DFT results

formula & space group & functional & result \\
\hline
Ta2FePd & P4/mmm, No. 123 & r2SCAN & mean spins with what they induce (Fe) 1.3 μB \\
YScO3 & P63cm, No. 185 & r²SCAN shifted to the HSE06 gap & refractive index at long wavelengths 1.92; electronic permittivity 3.70; refractive index at 589 nm 1.95; birefringence at long wavelengths 0.033; birefringence at 589 nm 0.036; Abbe number 43 \\
CuNiS2 & Pmn21, No. 31 & r2SCAN & permittivity at 633 nm (ε1) -7.2; permittivity at 633 nm (ε2) 18 \\
Cs2ZnP2Se6 & P-1, No. 2 & r²SCAN+rVV10 & formation energy -0.79 eV per atom \\
Ca2Pt4InSi3 & P-4m2, No. 115 & r2SCAN & formation energy -0.93 eV per atom \\
Ba5Sn2Bi5 & C2/m, No. 12 & r²SCAN+rVV10 & mean Bader charge (Ba) 1.24 e; mean Bader charge (Sn) -0.40 e; mean Bader charge (Bi) -1.08 e \\
Ra4SrBr10 & I4/m, No. 87 & r²SCAN+rVV10 & formation energy -2.46 eV per atom \\
ScMn4As2 & P42/mnm, No. 136 & r2SCAN & mean Bader charge (Sc) 1.55 e; mean Bader charge (Mn) 0.32 e; mean Bader charge (As) -1.42 e \\
Li6ReO6 & P-1 & r2SCAN & other spins edge below the valence band top 2.43 eV; other spins edge above the conduction band bottom 0.35 eV \\
YMgSi3 & Cmcm, No. 63 & r2SCAN & elastic constant (C11) 116 GPa; elastic constant (C12) 45.4 GPa; elastic constant (C13) 58.3 GPa; elastic constant (C22) 103 GPa; elastic constant (C23) 71.0 GPa; elastic constant (C33) 174 GPa \\
Ba2Cu3GaSn4 & P-4m2, No. 115 & r2SCAN & unscreened plasma energy of free electrons 4.37 eV; least unscreened plasma energy over polarisations 2.56 eV; lowest plasmon 11.77 eV; sunlight absorbed by an opaque piece 42 %; daylight through a 10 nm film 29 %; width of hyperbolic range 0.00 eV \\
Y3Sc2 & R-3m, No. 166 & r2SCAN & electrons per atom (filled shells, Y 4d) 2.2; band centre from the Fermi level (filled shells, Y 4d) -1.02 eV; electrons per atom (filled shells, Sc 3d) 1.7; band centre from the Fermi level (filled shells, Sc 3d) -0.83 eV \\